First-principles data

r²SCAN+rVV10 gives a cubic Sc3InN(100)/monoclinic Ag2SiS3(001) stack a shortest distance across of 2.50 Å and an interface dipole of -0.895 eV.
HSE06 + SOC predicts that InAs/CdSe on InAs(110) (remark: this method failed a lab check: barrier for electrons) has an electron barrier from the first layer into the second of 0.282 eV.
HSE06 + SOC gives GaSb/In0.625Al0.1875Ga0.1875As0.375Sb0.625 on GaSb(001) a hole barrier from the first layer into the second of 0.152 eV and a theoretical first layer's gap of 0.589 eV.
r²SCAN+rVV10 with HSE06 band edges gives a rhombohedral CaCN2(01-12)/tetragonal MgF2(110) stack a valence offset (film less substrate) of 5.17 eV and a conduction offset (film less substrate) of 0.391 eV.
r²SCAN+rVV10 gives P63/mmc Ti2AlC(0001) on Fm-3m Cu(111) a work of separation of 4.25 J/m², a shortest distance across of 2.45 Å and a contact potential of -0.119 eV.
r²SCAN+rVV10 with HSE06 band edges predicts that a hexagonal BN(0001)/cubic NaF(100) stack has a valence offset (film less substrate) of 1.37 eV and a conduction offset (film less substrate) of -1.95 eV.
r²SCAN+rVV10 gives Fm-3m AgBr(100) on Fm-3m PbS(100), fit 2 a work of separation of 0.456 J/m², a shortest distance across of 2.65 Å and an interface dipole of 1.05 eV.
r²SCAN+rVV10 with HSE06 band edges gives Fm-3m PbS(100) on Fm-3m NiO(100) a valence offset (film less substrate) of 0.958 eV and a conduction offset (film less substrate) of -3.23 eV.